DFT results

According to HSE06+D3, C6H8O5 [#13] (at 1 GPa) has a maximum distance from C to its first-shell neighbors of 1.389 angstrom and a relative volume change of -4.610 %.
According to DFT (r2SCAN), SnGeSi7C3 [Cm] (-4.5% biaxial strain in the (001) plane) has a maximum distance from C to its first-shell neighbors of 2.117 angstrom and a perpendicular strain ε_⊥ along the (001) normal of 3.220 %.
According to HSE06+D3, CH5NO2 [#7] (at 2 GPa) has a maximum distance from C to its first-shell neighbors of 1.102 angstrom and a relative volume change of -8.784 %.
According to HSE06+D3, coronene (C24H12) (at 4 GPa) has a maximum distance from C to its first-shell neighbors of 1.414 angstrom and a relative volume change of -16.35 %.
At the HSE06+D3 level, α-CF4 (+0.5% biaxial strain in the (001) plane) shows a maximum distance from C to its first-shell neighbors of 1.326 angstrom and a perpendicular strain ε_⊥ along the (001) normal of -0.303 %.
At the HSE06+D3 level, C6H12Se2 [#2] shows a maximum distance from C to its first-shell neighbors of 1.491 angstrom.
According to HSE06+D3, C2H6N10S2 [P-1] (+0.5% biaxial strain in the (001) plane) has a maximum distance from C to its first-shell neighbors of 1.446 angstrom and a perpendicular strain ε_⊥ along the (001) normal of -0.336 %.
According to DFT (r2SCAN), Ti10B5CSi4 [#6] (+0.5% uniaxial strain along [100]) has a maximum distance from C to its first-shell neighbors of 2.229 angstrom and an avg. transverse strain ε_T of -0.148 %.
At the DFT-PBEsol level, Sr2SiCN4 [C2/m] (-0.8% biaxial strain in the (001) plane) shows a maximum distance from C to its first-shell neighbors of 1.241 angstrom and a perpendicular strain ε_⊥ along the (001) normal of 1.930 %.
According to HSE06+D3, CO2 phase III has a maximum distance from C to its first-shell neighbors of 1.162 angstrom.
According to rVV10, C4H10O [#1] (at 6 GPa) has a maximum distance from C to its first-shell neighbors of 1.101 angstrom and a relative volume change of -19.92 %.
At the DFT (r2SCAN) level, Sn4CSi3 [#38] (+1% biaxial strain in the (001) plane) shows a maximum distance from C to its first-shell neighbors of 2.398 angstrom and a perpendicular strain ε_⊥ along the (001) normal of -0.901 %.
According to hybrid DFT (HSE06), Al4CO4 [#36] (+2% biaxial strain in the (001) plane) has a maximum distance from C to its first-shell neighbors of 1.971 angstrom and a perpendicular strain ε_⊥ along the (001) normal of -1.697 %.
According to r2SCAN+D3(BJ), C7H11NO5 [P-1] has a maximum distance from C to its first-shell neighbors of 1.400 angstrom.
According to DFT (r2SCAN), Sn3Si3C4Ge2 [#8] (+1.6% biaxial strain in the (001) plane) has a maximum distance from C to its first-shell neighbors of 2.400 angstrom and a perpendicular strain ε_⊥ along the (001) normal of -0.579 %.
According to HSE06+D3, C5H4O3 [#14] (at 4 GPa) has a maximum distance from C to its first-shell neighbors of 1.442 angstrom and a relative volume change of -16.22 %.
According to r2SCAN+D3(BJ), C10H12O8 [P-1] (at 3 GPa) has a maximum distance from C to its first-shell neighbors of 1.489 angstrom and a relative volume change of -13.12 %.
At the HSE06+D3 level, C18H16N2O4 [#2] (-1% biaxial strain in the (100) plane) shows a maximum distance from C to its first-shell neighbors of 1.474 angstrom.
According to DFT (r2SCAN), Zr2Ti2MoC4 [Cm] (-4.5% biaxial strain in the (001) plane) has a maximum distance from C to its first-shell neighbors of 2.357 angstrom and a perpendicular strain ε_⊥ along the (001) normal of 2.467 %.
According to DFT (r2SCAN), La2Ru2CPb2 [#12] (at 0.5 GPa) has a maximum distance from C to its first-shell neighbors of 1.855 angstrom and a relative volume change of -0.633 %.
According to r2SCAN+D3(BJ), Si2C3 [#74] has a maximum distance from C to its first-shell neighbors of 1.521 angstrom.
At the r2SCAN+D3(BJ) level, C2H6Se6 [#14] (at 4 GPa) shows a maximum distance from C to its first-shell neighbors of 1.433 angstrom and a relative volume change of -22.41 %.
According to DFT (r2SCAN), W2Mo2CrC5 [#38] (-1.5% biaxial strain in the (001) plane) has a maximum distance from C to its first-shell neighbors of 2.195 angstrom and a perpendicular strain ε_⊥ along the (001) normal of 0.963 %.
At the r2SCAN+D3(BJ) level, C28H30O2S2 [P-1] (at 2 GPa) shows a maximum distance from C to its first-shell neighbors of 1.497 angstrom and a relative volume change of -10.89 %.